Computed values

When bulk Np (β, P4/nmm) is measured, the band gap is 0 eV (metallic, no gap). We ran HSE06 hybrid DFT on the neptunium(100) surface (P4/nmm) (9.1 Å slab) and found that its calculated bandgap is 0.00 eV.